| Formula | Space group | Functional | Enthalpy of formation [eV per atom] |
|---|---|---|---|
| Ho3O4I | Cmcm | DFT (r2SCAN) | -3.57 |
| Fe5Ni4 | I4/mmm | DFT (r2SCAN) | -0.09 |